According to r2SCAN meta-GGA, Sc2HfIr5B2 (space group P4/mbm) has a total DOS at the Fermi energy calculated with SOC of 0.21 per eV per atom and a cohesive energy E$_{c}$ including the spin-orbit interaction of 6.78 eV atom⁻¹. At the r2SCAN+rVV10 level, BaYAgTe$_{3}$ (space group P2$_{1}$/m) shows an elastic tensor component C$_{11}$ of 45.4 GPa, an elastic tensor component C$_{12}$ of 26.3 GPa, an elastic tensor component C$_{13}$ of 26.9 GPa, an elastic tensor component C$_{22}$ of 78.8 GPa, an elastic tensor component C$_{23}$ of 23.4 GPa and an elastic tensor component C$_{33}$ of 67.3 GPa. According to r2SCAN+U, GaSnMoO$_{6}$ (space group P4$_{2}$nm) has a largest spin magnetic moment in an atom-centered sphere of 0.57 μB, an average spin splitting within 1 eV below the valence band maximum of 0.049 eV, an average spin splitting within 1 eV above the conduction band minimum of 0.10 eV and a stabilization energy of the best altermagnetic state over the best competing magnetic state of 4.5 meV per magnetic atom. At the r2SCAN meta-GGA level, HfMnCo$_{2}$ (space group P4/mmm) shows a total DOS at the Fermi energy calculated with SOC of 0.19 per eV per atom and a cohesive energy E$_{c}$ including the spin-orbit interaction of 4.96 eV atom⁻¹. According to r2SCAN meta-GGA, sodium sulfite (Na$_{2}$SO$_{3}$) (space group P-3) has an electron effective mass in the ab plane of 1.6 m₀ and an electron effective mass along the c axis of 1.3 m₀. According to r2SCAN meta-GGA, Pd$_{4}$CuZn$_{3}$ (space group I4/mmm) has an Im ε$_{inter}$ at ħω = 3 eV of 9.2 and an Im ε$_{inter}$ at ħω = 5 eV of 6.3. According to r2SCAN meta-GGA, Mo$_{2}$RhPt$_{5}$ (space group Amm2) has a ΔH$_{f}$ of -0.25 eV atom⁻¹. According to r2SCAN meta-GGA, Mg$_{4}$PdIn$_{3}$ (space group P4/mmm) has a product of resistivity and electron mean free path along the least favourable axis of 13.4 ×10⁻¹⁶ Ω m². According to r2SCAN meta-GGA, NpB12 (space group Fm-3m) has a zz component of the B electric-field-gradient tensor in its principal axis system of 0.93 ×10²¹ V/m², an EFG asymmetry parameter η at the B site of 0.95, a modulus of the boron nuclear quadrupole coupling e²Qq/h of 0.909 MHz and a highest pure quadrupole resonance frequency of boron of 0.519 MHz. At the r2SCAN meta-GGA level, CrCuAl (space group P4/nmm) shows a shear modulus μ of 84.3 GPa, an E of 201 GPa, a Poisson's ratio (μ) of 0.19, a ρ$_{calc}$ of 6.18 g cm⁻³, a bulk modulus (K) of 109 GPa and an elastic anisotropy index Aᵁ of 0.84. According to r2SCAN shifted to the HSE06 gap, MgPd$_{2}$F$_{8}$ (space group C2/m) has a long-wavelength index of refraction of 1.94, a high-frequency dielectric constant of 3.76, an optical constant n at 589 nm of 2.10, an optical anisotropy Δn in the long-wavelength limit of 0.447, a Δn at 589 nm of 0.734 and a direct optical absorption onset E$_{onset}$ at 1 μm⁻¹ of 3.22 eV. According to r2SCAN+rVV10, W$_{2}$MoTe$_{2}$Se$_{2}$S$_{2}$ (space group P3m1) has a zz component of the Mo electric-field-gradient tensor in its principal axis system of -7.35 ×10²¹ V/m², an EFG asymmetry parameter η at the Mo site of 0.00, a modulus of the molybdenum nuclear quadrupole coupling e²Qq/h of 3.91 MHz and a highest pure quadrupole resonance frequency of molybdenum of 1.17 MHz. According to r2SCAN meta-GGA, RbHgClF$_{2}$ (space group P4/mmm) has a ΔE$_{hull}$ of 61 meV/atom, an E$_{coh}$ per atom of 2.72 eV atom⁻¹, a ρ$_{calc}$ of 5.41 g cm⁻³ and a formation energy per atom including spin-orbit coupling of -1.857 eV atom⁻¹. According to r2SCAN meta-GGA, AgTiS$_{2}$ (space group P6$_{3}$/mmc) has a CIELAB lightness L* of 61, a redness (a*) of 2, a b* value of 8 and a C* value in CIELAB color space of 8. At the r2SCAN meta-GGA level, Ta4Nb4V (space group I4/mmm) shows a cell volume per atom of 17.7 Å3/atom. According to r2SCAN meta-GGA, Ca$_{2}$Fe$_{2}$Si$_{2}$N (space group C2/m) has a Fermi-level density of states of 0.36 per eV per atom.